Q: What does hybrid DFT (HSE06) give for substitutional vanadium on the zirconium site in monoclinic zirconium(IV) oxide (space group P21/c) (charge 0, spin 1/2, about C1 symmetry, nucleus: Zr with 7 O at 2.04 to 2.29 Å, 3.15 Å from the atom with the most spin) (remark: not checked against measurements)?
A: The quadrupolar coupling constant of ⁹¹Zr is -23.7 MHz and the asymmetry of the EFG tensor is 0.02.